Computed values

When Rb3Pb2Br3Cl4 [Imm2] is calculated with r2SCAN+rVV10 shifted to the HSE06 gap, the refractive index extrapolated to infinite wavelength is 1.88, the high-frequency dielectric constant is 3.54, the n at 589 nm is 1.98, the static electronic birefringence is 0.110, the optical anisotropy Δn (589 nm) is 0.165 and the Abbe's number is 11.